DFT results

LAK on r2SCAN geometries predicts that an O atom (bonded to 2 Ga and 1 Zn; 3.79 Å from the defect) at interstitial H (charge +1; as a hydroxyl; nearest metals Zn at 2.5 Å, Ga at 2.5 Å, Zn at 2.5 Å, Ga at 2.7 Å and Zn at 3.0 Å) in low-density amorphous structure of InGaZnO<sub>4</sub> at 5.53 grams per cubic centimetre (remark: such values missed their lab check; a learned potential made the glass) has a nuclear quadrupole coupling constant C_Q of ¹⁷O of 4.29 MHz.
LAK on r2SCAN geometries predicts that an O atom (bonded to 1 In and 3 Zn; 2.75 Å from the defect) at an O vacancy holding two H (charge 0; as two H on metals; the missing O was bonded to 4 Zn; nearest metals Zn at 1.9 Å, Zn at 2.0 Å, Zn at 2.1 Å, Zn at 2.1 Å and Zn at 3.7 Å) in amorphous indium gallium zinc oxide with an atomic ratio of In:Ga:Zn = 1:1:4 (remark: such values missed their lab check; a learned potential made the glass; includes a lasting rearrangement of the glass) has a nuclear quadrupole coupling constant C_Q of ¹⁷O of 2.16 MHz.